DFT results

Compound & Space group & Case & Functional & Remark & Result \\
\hline
Ti2Nb2CN3 & P4/mmm & (110) surface, 4.3 Å film & PBEsol+DMFT & - & largest lasting moment of a d shell in the paramagnet 0.162 μB; largest instantaneous moment of a d shell 1.612 μB; mass enhancement of the quasiparticles 1.151 \\
Ca6 F1 N1 Sn2 & I4/mmm & arsenic substituting for tin, site fraction 1/6 & hybrid DFT (HSE06) & - & theoretical widest gap near the Fermi level 0.567 eV; theoretical gap between filled and empty levels 0.000 eV \\
B2 Ga2 In1 P5 & R3m & tellurium substituting for phosphorus (site 5 of 5), site fraction 1/15 & DFT (r2SCAN) & - & substitution energy 2.16 eV \\
MoNi3 & Pmmn & (001) surface, 4.4 Å film & DFT (PBEsol) & - & surface energy 2.42 J/m² \\
SrCu & R-3m & - & DFT (PBEsol) & - & density of states within about 0.2 eV of the Fermi level 0.582 states/eV per atom \\
KSeO4 & P-1 & - & DFT (r2SCAN) & - & bulk modulus 19 GPa \\
orthorhombic AISe(100) surface & - & film 11.0 angstroms in thickness & DFT (PBEsol) & - & electron affinity 4.82 eV \\
Ga1 Rh1 V2 & I4/mmm & - & DFT (r2SCAN) & - & density of states within about 0.2 eV of the Fermi level 0.581 states/eV per atom \\
Bi2O2Te & I4/mmm & Br substituting for Te, 1 in 5 & r2SCAN+D4 & - & theoretical widest gap near the Fermi level 0.565 eV; theoretical gap between filled and empty levels 0.000 eV \\
Cu1 La2 Si2 & C2/m & gallium substituting for silicon (3-fold site), site fraction 1/12 & hybrid DFT (HSE06) & - & substitution energy 0.41 eV \\
fcc Ir & Fm-3m & Zr substituting for Ir, 1 in 27 & DFT (PBEsol) & - & density of states within about 0.4 eV of the Fermi level 0.892 states/eV per atom \\
Mg6 Sr1 Zn4 & P$\bar{6}$m2 & lead substituting for magnesium (12-fold site), site fraction 1/18 & hybrid DFT (HSE06) & - & substitution energy -0.02 eV \\
La2Ag3InAl4 & P-4m2 & neutral Ag-on-La antisite, 30-atom cell & DFT (LDA) & - & density of states within about 0.4 eV of the Fermi level 0.428 states/eV per atom \\
La2 O2 Pd1(100) surface & I4/mmm & film 3.9 angstroms in thickness & vdW-DF2 & - & electron affinity 2.86 eV \\
melilite-type Sr$_2$ZnGe$_2$OS$_6$ & - & - & DFT (r2SCAN) & - & formation energy -1.47 eV per atom \\
Ni2InSn & Pmm2 & neutral Sn vacancy (site 1 of 3), 24-atom cell & DFT (PBEsol) & - & density of states within about 0.4 eV of the Fermi level 0.547 states/eV per atom \\
Ge1 Hf3 O8 & P2/m & zirconium substituting for hafnium (site 1 of 2), site fraction 1/6 & DSH & - & theoretical widest gap near the Fermi level 5.503 eV; theoretical gap between filled and empty levels 5.503 eV \\
Au1 N1 Zr3 & Pm$\bar{3}$m & - & hybrid DFT (HSE06) & - & density of states within about 0.4 eV of the Fermi level 0.462 states/eV per atom; shear modulus (Hill average) 94.36 GPa; Young's modulus (Hill average) 239.6 GPa; elastic constant C11 335.3 GPa; elastic constant C12 92.30 GPa; elastic constant C44 79.61 GPa \\
Al4 Ni1 Pb4 Pd3 & P$\bar{4}$3m & - & PET-OMat-S (machine-learned potential) & - & bulk modulus 86 GPa \\
Hf4 N5 Sc1 & R$\bar{3}$m & neutral vacant hafnium site (site 1 of 2), 30-atom simulation cell, with respect to the elemental phases & r2SCAN+D3(BJ)-ATM+SOC & doubtful: it includes the strain energy of another functional's geometry & formation energy 1.93 eV \\
YNi6Ge6 & P6/mmm & (10-11) surface, 3.8 Å film & HISS & doubtful: it includes the strain energy of another functional's geometry & surface energy 1.53 J/m² \\
O1 P1 Rh1 Y1(100) surface & P4/nmm & film 11.7 angstroms in thickness & DFT (r2SCAN) & - & mean distance to the nearest neighbour 2.232 Å; distance between the film's outermost nuclei 10.20 Å; shortest distance between two atoms 2.176 Å \\
K2FeRuO6 & R-3m & - & DFT (PBEsol) & - & magnetic moment 0.36 μB per atom \\
As1 Cu3 Se4 & I$\bar{4}$2m & sulfur substituting for selenium, site fraction 1/16 & PET-MAD-S 1.6 (machine-learned potential) & - & substitution energy -0.19 eV \\
Hf2ZrIr9 & P4/mmm & Na substituting for Hf, 1 in 4 & DFT (PBEsol) & - & density of states within about 0.4 eV of the Fermi level 0.836 states/eV per atom \\
Ta5WC6 & C2/m & neutral Ta vacancy (site 3 of 3), 36-atom cell, from the pure elements & MS1 & doubtful: it includes the strain energy of another functional's geometry & formation energy 2.91 eV \\
RbK2I3 & P-3m1 & (10-10) surface, 13.1 Å film & hybrid DFT (HSE06) & - & ionization energy 5.37 eV \\
Ge1 Ru2 Ti1(110) surface & Fm$\bar{3}$m & film 6.4 angstroms in thickness & TASK & doubtful & density of states within about 0.2 eV of the Fermi level 0.624 states/eV per atom \\
Mn1 Pd9 Ti2 & P4/mmm & neutral vacant manganese site, 48-atom simulation cell, with respect to the elemental phases & PET-OMat-S (machine-learned potential) & - & formation energy 2.03 eV \\
ordered Ta$_{0.2}$Nb$_{0.8}$C & R$\bar{3}$m & neutral vacant carbon site (site 2 of 3), periodic cell with 40 atoms & HISS & - & density of states within about 0.4 eV of the Fermi level 0.292 states/eV per atom \\
ordered ScPt$_2$Si$_{0.5}$Ge$_{0.5}$ & Amm2 & - & rVV10 & - & density of states within about 0.4 eV of the Fermi level 0.315 states/eV per atom \\
Mn1 Pt7 & I4/mmm & neutral vacant platinum site (site 1 of 3), periodic cell with 32 atoms & DFT (r2SCAN) & - & density of states within about 0.4 eV of the Fermi level 0.976 states/eV per atom; spin polarisation near the Fermi level -1.02 %; largest spin moment on one atom 4.267 μB \\